Computed values

Ga vacancy near the amorphous Al2O3/amorphous InGa3Zn2O8 interface, 2.2 angstroms inside the InGa3Zn2O8 (amorphous) from interface 1 by TASK (remark: one site in one model; one charge is only metastable; the glass itself may hold the carrier; the same calculation in HSE06 missed its lab check) -> +2/+1 CTL referenced to the VBM of amorphous InGa3Zn2O8 -0.40 eV